First-principles data

Task: estimate the MACE-MPA-0+D3(BJ) (machine-learned potential) result for a two-dimensional structure of W3S4Se2 (space group Cm, monoclinic) (4-layer).
Answer: energy of cleavage 0.53 J/m2

Task: estimate the LDA result for a two-dimensional structure of CuScAsCl (space group R3m, rhombohedral) (3-layer).
Answer: energy of cleavage 0.24 J/m2

Q: What does rev-vdW-DF2 give for a two-dimensional structure of 3R-ZnIn2S4 (1L nanosheet)?
A: The energy of cleavage is 0.49 J/m2.

Task: estimate the SevenNet-l3i5+D3(BJ) (machine-learned potential) result for a two-dimensional structure of HfSn2SSe5 (space group Cm, monoclinic) (2-layer).
Answer: energy of cleavage 0.36 J/m2